DFT results

When a vacuum-separated HfO2 (001) slab containing 6 cation layers and constructed from the monoclinic structure (space group P21/c) (2×1 cell, bare, Al–F codoped (1 Al for Hf, 1 F for O) per 53 Å² cell, dopants in the middle layers) is calculated with r2SCAN+rVV10 (remark: not checked against measurements), the mean CN_eff(Al) is 5.1, the average Al–ligand distance in the first coordination shell is 1.908 Å, the average Bader effective charge of Al is 2.52 e, the average number of cations bonded to F is 2, the average F–ligand distance in the first coordination shell is 2.220 Å and the average Bader effective charge of F is -0.82 e.